Relaxed structures from a DFT study of Ga on In's site next to Mo on In's site in In2O3 (Ia-3); on the In site with 6 O at a mean 2.19 Å and the In site with 6 O at a mean 2.19 Å

They can include metastable forms, forms that only their symmetry keeps from distorting, and reference structures, such as a clean host or a free molecule. Many lattices were held, and may come from another functional. Learned potentials proposed many of the starting structures, and made any amorphous part.

A supercell with the defect (1 Ga, 62 In, 1 Mo and 96 O atoms, charge +2, net moment 1 μB), relaxed in HSE06:
160
Lattice="0 -10.157 -10.157 0 -10.157 10.157 -10.157 0 10.157" pbc="T T T"
In -2.196 -10.161 -7.62
In 0 -7.618 -7.278
O -0.977 -11.585 -6.427
O -1.432 -8.818 -6.052
In -2.544 -12.346 -5.08
In 0 -10.157 -5.077
O -1.421 -13.893 -4.104
O -3.74 -8.829 -4.116
O -4.116 -11.59 -3.719
O -1.354 -11.124 -3.662
O -0.989 -6.493 -3.738
In -0.006 -12.695 -2.882
In -2.196 -15.236 -2.534
In -2.887 -10.169 -2.528
In -2.202 -5.075 -2.544
In -5.08 -12.71 -2.189
In -0.001 -7.612 -2.195
O -6.45 -11.095 -1.478
O -3.731 -14.266 -1.421
O -1.352 -9.181 -1.424
O -0.963 -13.819 -1.339
O -4.116 -8.746 -1.342
O -0.967 -3.64 -1.336
O -1.412 -16.58 -0.97
O -3.681 -11.505 -0.965
O -1.421 -6.417 -0.972
In -0.001 -15.243 0.015
In -2.54 -13.042 0
In -7.613 -12.35 0.002
In -5.084 -10.157 0.002
In -0.014 -10.164 -0.014
In -2.542 -7.957 0
In -5.072 -5.074 0.002
In -0.005 -5.074 0
In -2.537 -2.881 0.002
O -6.527 -8.821 0.944
O -3.651 -16.573 0.971
O -1.43 -11.503 0.972
O -3.655 -6.418 0.968
O -1.414 -1.335 0.956
O -0.951 -18.904 1.312
O -4.108 -13.816 1.344
O -6.053 -11.575 1.33
O -0.974 -8.745 1.343
O -4.102 -3.65 1.341
O -1.339 -14.269 1.424
O -8.817 -11.112 1.407
O -3.744 -9.181 1.422
O -6.418 -6.057 1.399
O -1.339 -4.11 1.428
In -0.006 -12.711 2.192
In -5.082 -7.612 2.192
In -0.004 -2.537 2.19
In -2.878 -15.236 2.535
In -7.28 -10.155 2.543
In -2.201 -10.164 2.535
In -2.873 -5.079 2.541
In -5.072 -12.694 2.877
In -0.011 -7.637 2.868
In -5.069 -2.534 2.879
O -4.13 -16.685 3.738
O -1.353 -16.21 3.661
O -6.418 -14.285 3.668
O -9.183 -13.871 3.728
O -0.954 -11.583 3.739
O -3.728 -11.133 3.661
O -8.818 -9.181 3.665
O -6.052 -8.738 3.723
O -4.087 -6.497 3.732
O -1.298 -6.064 3.666
O -6.417 -4.075 3.661
O -3.774 -0.939 3.68
O -3.651 -13.902 4.104
O -6.497 -11.517 4.103
O -1.387 -8.828 4.125
O -8.741 -6.403 4.103
O -3.648 -3.729 4.104
In -2.55 -17.447 5.081
In -5.059 -15.235 5.069
In -0.005 -15.217 5.077
In -7.617 -13.057 5.077
In -2.535 -12.354 5.08
In -5.08 -10.158 5.076
In -7.621 -7.955 5.078
In -2.538 -7.286 5.081
In -5.076 -5.074 5.076
In -0.014 -5.075 5.088
In -7.615 -2.843 5.105
In -5.138 -0.046 5.156
O -6.58 -16.731 5.987
O -8.739 -11.52 6.046
O -6.502 -6.411 6.049
O -1.417 -13.876 6.063
O -3.654 -8.822 6.053
O -6.051 -13.885 6.431
O -4.1 -11.591 6.421
O -9.187 -8.738 6.43
O -0.959 -6.515 6.424
O -6.053 -3.646 6.416
O -6.6 -19.388 6.532
O -3.778 -16.23 6.495
O -8.811 -14.294 6.494
O -1.305 -11.103 6.495
O -6.419 -9.184 6.494
O -3.728 -6.053 6.496
O -8.814 -4.037 6.505
In -5.1 -17.815 7.293
In -5.078 -7.617 7.276
In -7.959 -10.154 7.616
In -2.881 -10.154 7.617
In -7.278 -5.07 7.615
In -7.29 -15.213 7.655
In -10.143 -17.754 7.958
In -5.073 -12.696 7.964
O -8.812 -16.23 8.747
O -3.736 -14.264 8.73
O -6.416 -11.118 8.747
O -1.301 -9.17 8.699
O -8.815 -6.04 8.74
O -6.059 -16.636 8.767
O -9.184 -11.576 8.808
O -4.095 -8.734 8.831
O -6.054 -6.506 8.819
O -9.114 -1.39 8.791
O -8.635 -19.058 8.898
O -6.499 -13.882 9.191
O -3.651 -11.491 9.186
O -8.727 -8.811 9.205
O -6.495 -3.724 9.184
In -7.609 -17.463 10.114
In -5.07 -5.076 10.145
In -7.625 -12.352 10.155
In -5.071 -10.158 10.172
In -2.529 -7.959 10.16
In -7.619 -7.272 10.162
O -8.731 -13.903 11.136
O -8.738 -3.723 11.123
O -6.498 -8.805 11.236
O -9.168 -16.693 11.477
O -6.061 -11.571 11.509
O -9.176 -6.487 11.536
O -8.839 -11.133 11.573
O -3.75 -9.169 11.612
O -6.418 -6.04 11.564
In -5.081 -7.582 12.345
In -7.944 -15.235 12.697
In -7.322 -10.186 12.681
In -7.944 -5.057 12.664
O -9.17 -13.779 13.915
O -8.773 -9.176 13.856
O -6.262 -8.541 14.103
O -6.527 -11.447 14.261
O -8.623 -6.529 14.301
In -10.132 -10.191 15.216
Mo -7.65 -7.921 15.257
O -8.639 -11.314 16.344
O -9.057 -8.401 16.301
In -10.147 -12.664 17.462
Ga -7.846 -10.273 17.854
In -10.136 -10.166 20.268
